We ran DFT-r2SCAN on gold ruthenium oxide (AuRuO2) in #12 and found that its density is 11.08 g cm⁻³, its energy relative to competing phases is 48 meV/atom, its energy of cohesion is 4.70 eV per atom and its density of states at the Fermi energy is 0.36 per eV per atom. When Ba2SnGeO6 in #62 is calculated with DFT-r2SCAN, the density is 5.80 g cm⁻³, the energy relative to competing phases is 43 meV/atom and the energy of cohesion is 5.27 eV per atom.